Calculated properties

Q: What does r2SCAN give for tetragonal BiCu3S4 (I-42m)?
A: The magnetic moment is 0.00 μB per atom.

Q: What does HSE06 give for cubic MgHg3Se4 (P-43m)?
A: The magnetic moment is 0.00 μB per atom.

Task: estimate the r2SCAN result for cubic ZrSb (Fm-3m).
Answer: magnetic moment 0.00 μB per atom

Task: estimate the PBEsol result for Ti4VGe3 (P-31m).
Answer: magnetic moment 0.00 μB per atom

Q: What does r²SCANh give for Ba8Sr8PbTi15O48 (Imm2)?
A: The magnetic moment is 0.00 μB per atom.

Task: estimate the r²SCAN+U result for monoclinic ScTi2O5 (Cc).
Answer: magnetic moment 0.12 μB per atom

Q: What does r²SCAN+rVV10 give for MgZn3O4 (Pmn21)?
A: The magnetic moment is 0.00 μB per atom.

Q: What does HSE06 give for Y2MgSe4 (Fd-3m)?
A: The magnetic moment is 0.00 μB per atom.